First-principles data

We ran HSE06 on MoNiP8 in P-31c, no. 163 (r2SCAN-relaxed structure) (remark: its Fermi surface is small, so slight doping could change this greatly; this method found a gap on its coarse mesh, which may be false) and found that its (ρ₀λ)_a, constant mean free path is 340 ×10⁻¹⁶ Ω m², its (ρ₀λ)_c, constant mean free path is 123 ×10⁻¹⁶ Ω m² and its ρλ (constant λ, from direction-averaged σ) is 214 ×10⁻¹⁶ Ω m².
We ran r²SCAN on an In atom (with a share of the trapped electrons; neighbours O at 2.11, 2.18, 2.21 and 2.28 Å; nearest metal In at 3.02 Å; 1.96 Å from the defect) at an O vacancy (charge 0; the missing O was bonded to 3 In and 1 Zn; nearest metals In at 2.0 Å, In at 2.0 Å, In at 2.7 Å, Zn at 2.7 Å and Zn at 2.9 Å) in amorphous In-Zn-O with In:Zn = 1:3 (remark: a learned potential made the glass; it may ionize in a larger cell) and found that its additional s electron count in the atom's sphere compared with its defect-free value is 0.10.
When the etch step (*O)3Si(CH3) + H2O(g) → (*O)2Si(CH3)(OH) + *OH (H2O breaking the Si-O back bond) on SiO2(101) surface in the α-cristobalite phase with a silanol number of 4.9 OH/nm² (single silanols) (lateral cell size: 1.63 nm²) is calculated with r2SCAN+rVV10, the out-of-plane dipole change per cell with the reaction products still adsorbed (relative to the surface before reaction, positive outwards) is 0.11 e Å.
When an O atom (bonded to 2 In and 1 Ga; 2.86 Å from the defect) at an O vacancy holding one H (charge +1; as H on metal; the missing O was bonded to 3 In and 1 Zn; nearest metals Zn at 2.0 Å, In at 2.2 Å, In at 2.5 Å, In at 2.5 Å and In at 3.6 Å) in a-InGaZnO (In:Ga:Zn = 3:1:2) is calculated with LAK on r2SCAN geometries (remark: such values missed their lab check; a learned potential made the glass), the C_Q(¹⁷O) is 5.06 MHz.
We ran HSE06 on r2SCAN geometries on an O atom (bonded to 1 In and 2 Zn at 1.89 to 2.13 Å) in low-density a-InGaZnO4 (ρ = 5.53 g/cm³) (defect-free quenched configuration #8) (remark: such values missed their lab check; a learned potential made the glass; the sign means little, as η is near 1) and found that its C_Q(¹⁷O) is 5.06 MHz.
We ran optB88-vdW//rev-vdW-DF2 on the bond scission of adsorbed CH3CHCHCH2 that gives CH2CHCHCH2* and H* on iridium (111) (remark: the same calculation in rev-vdW-DF2 missed its lab check) and found that its activation barrier relative to the adsorbed reactant is 0.67 eV.
When RuO4 adsorbed on TiN(111) terminated by a NH monolayer that continues the N sublattice (1.08 intact molecules per nm²) is calculated with r2SCAN+rVV10 (remark: an idealized termination; a bond of the surface opens), the deformation energy of the surface is 3.44 eV, the deformation energy of the adsorbate is 2.93 eV, the ΔE_int of the deformed adsorbate and slab is -9.15 eV, the nonlocal correlation contribution to the adsorption energy (dispersion) is -0.18 eV, the ΔZPE_ads is 0.00 eV and the highest normal-mode wavenumber of the adsorbate in the harmonic approximation is 968 cm⁻¹.
When gaseous SiCl2(OH)(CH2CH2CH3) is calculated with ωB97X-D3(BJ), the dipole moment is 1.00 D.
When the reaction CCOH* → CCO* + H* on Ru(10-15) is calculated with r2SCAN+rVV10//rev-vdW-DF2 (remark: not checked against measurements), the ΔE_rxn (species adsorbed separately) is -0.48 eV.
We ran r2SCAN+rVV10 on rescaled PBEsol geometries on the densely packed, square-faceted A step on the (111) facet of scandium trialuminide (Al3Sc) (L12 structure, unreconstructed, one layer high, from the vicinal (112) surface with terraces 6.7 Å wide, lowest-energy edge termination in PBEsol at midway chemical potentials, whose least coordinated atom is Sc with 7 neighbours, with 0.33 more Sc atoms per period than the crystal and its terraces would have) (remark: this method missed its lab check) and found that its ledge energy per edge period with μ at the mean of its pure-element bounds is 484 meV, its step energy per unit length at chemical potentials midway between the pure-element limits is 83.9 meV/Å, its aluminum-rich step-edge formation energy per repeat (μ_Al at its pure-element value) is 810 meV and its scandium-rich step-edge formation energy per repeat (μ_Sc at its pure-element value) is 159 meV.
We ran a collision-limit estimate on PBE0-D3(BJ) on the gas-phase reaction Pt(CO)3(NMe3) → Pt(CO)2(NMe3) + CO (remark: not checked against measurements) and found that its maximum possible log10 k∞ at 200 °C, k∞ in s⁻¹ is 9.9, its maximum possible log10 k∞ at 300 °C, k∞ in s⁻¹ is 11.4 and its maximum possible log10 k∞ at 400 °C, k∞ in s⁻¹ is 12.5.
We ran r²SCAN on (110)-oriented AuAl2 (calcium fluoride structure) with adsorbed chlorine at one atom per surface cell (surface unit cell of area 153 Å²) (remark: not checked against measurements; the bare face reconstructs in this cell) and found that its k∥-conserving fraction of electron reflection is 0.80 and its fraction of electrons undergoing interband reflection is 0.21.
When H incorporated on the P sublattice in gallium phosphide (GaP) (+2 charge state, H displaced from the lattice site on relaxation, without phonon–carrier scattering) is calculated with PBEsol (partly with r2SCAN force constants) + T-matrix and Boltzmann transport (remark: the same calculation in r2SCAN missed its lab check on dopants that give free carriers; the defect's scattering is probably a little low; rough, as an atom is too loosely held to be harmonic), the defect concentration for a 10% reduction in lattice thermal conductivity at 300 K is 4e+17 cm⁻³ and the defect concentration for a 50% reduction in lattice thermal conductivity at 300 K is 8.7e+18 cm⁻³.
We ran ωB97M-V//ωB97X-D3(BJ) on gaseous Sb(OEt)⁺ (cation of: ethoxoantimony) and found that its multiplicity of the electronic ground state is 2.
We ran RPBE on the Σ3 (111)[1-10] symmetric tilt CSL boundary in CsCl-type NiAl with Al substituted by Cu (solute concentration at the boundary of 1 atom/0.57 nm²) (remark: not checked against measurements) and found that its Rice-Wang change in work of separation per solute atom, solute at its most stable site on either fracture surface (negative if embrittling) is -0.25 eV.
We ran rev-vdW-DF2 on an ordered monolayer of the carboxylic acid C5H10O2 (R-COOH → RCOO* + ½ H2, R = butyl) on clean Au(111) (5.49 molecules per square nanometre, with 2 in the computational cell) (remark: this kind of calculation missed its lab check; such tilts were far too large; without the herringbone reconstruction) and found that its average inclination of the tails to the substrate normal is 39 deg.
We ran rev-vdW-DF2//r2SCAN+rVV10 on the removal of one surface atom as InBr3(g) on clean (110) surface of InP following HBr adsorption to a coverage of 4.1 molecules/nm² (in-plane supercell area: 1.47 nm2) (remark: not checked against measurements; an upper bound) and found that its energy of removal at the most favourable site found, using surface ligands where any are needed is 3.76 eV.
When the removal of one surface atom as SiF2(g) on Si(111) bearing one H per top Si atom, following adsorption of 5.2 HF per nm² (in-plane supercell area: 1.15 nm2) is calculated with rev-vdW-DF2//r2SCAN+rVV10 (remark: not checked against measurements; a rebuilt layer, which a real surface needn't reach; an upper bound), the energy of removal at the most favourable site found, using surface ligands where any are needed is 1.21 eV.
When a free-standing (111) film of 5 cation layers cut from polar orthorhombic (Pca21) ZrO2 (polar axis c, with 5 H2O taken up on each face per 46 Å² cell) is calculated with r2SCAN+rVV10 (remark: not checked against measurements), the mean bond length ⟨d⟩ between OH and its 2 cation neighbours on the face with positive bound charge is 2.20 Å, the mean net charge from Bader analysis of OH with 2 cation neighbours on the polarisation's positive face is -0.72 e, the mean bond length ⟨d⟩ between OH and its 3 cation neighbours on the face with positive bound charge is 2.32 Å, the mean net charge from Bader analysis of OH with 3 cation neighbours on the polarisation's positive face is -0.72 e, the mean Bader charge of H2O bound to no cations (at the polarization's positive face) is 0.00 e and the average bond length of H2O coordinated to 1 cation on the positively polarized surface is 2.45 Å.
When Nb incorporated on the W sublattice in 2H-tungsten diselenide in P6_3/mmc, no. 194 (2H, expt. lattice, -1 charge state) is calculated with r²SCAN, the q_Bader(Se) averaged over 6 atoms 2.6 Å from the defect center is -0.62 e, the q_Bader(W) averaged over 6 atoms 3.3 Å from the defect center is 1.05 e and the q_Bader(Se) averaged over 3 atoms 4.1 Å from the defect center is -0.56 e.
When H2 adsorbed on a full inhibitor layer of 1,3-dimethylimidazol-2-ylidene (bound by IMe → C5H7N2* + ½ H2; 2.6 per nm²) on clean Mo(110) (1.54 nm² periodic slab model) is calculated with rev-vdW-DF2//r2SCAN+rVV10 (remark: r2SCAN+rVV10 missed its lab check on layers' densities and losses), the energy of molecular adsorption, with negative values meaning bound is -0.09 eV.
When atomic H on N-precovered Rh(111) (6.0 N/nm²) (periodic surface cell of 1.01 square nanometres) is calculated with rev-vdW-DF2 (remark: the layer rearranges into a lower form than its reference), the shortest H–Rh bond length between adsorbate and surface is 1.81 Å.
When the gas-phase dissociative ionization e⁻ + Ga(OH2) → Ga + H2O⁺ + 2 e⁻ is calculated with B2GP-PLYP-D3(BJ)//ωB97X-D3(BJ) (remark: not checked against measurements), the thermochemical threshold Eth(0 K) is 12.67 eV.
We ran HSE06 on r2SCAN geometries on an O atom (neighbours In at 2.10 Å (which has 5 O), In at 2.21 Å (6 O), In at 2.21 Å (6 O); 2.48 Å from the defect) at an O vacancy (charge +2; the missing O was bonded to 3 In; nearest metals In at 2.5 Å, In at 2.7 Å, In at 2.8 Å, In at 2.9 Å and In at 3.6 Å) in In2O3 in the amorphous state (remark: such values missed their lab check; a learned potential made the glass) and found that its C_Q(¹⁷O) is 3.62 MHz and its quadrupolar asymmetry parameter ηQ is 0.32.